First-principles data

crystal	space group	case	theory	half the trace of the surface stress tensor (tensile positive) [N/m]
(100)-oriented AlTa$_{2}$O$_{6}$ surface	#136	O-terminated, with 2 O beneath	r2SCAN meta-GGA	1.0
(001)-oriented Cd$_{2}$Sn$_{2}$SbP$_{3}$ surface	#5	terminated by half a layer of Sb, with Cd beneath	r2SCAN+rVV10	2.1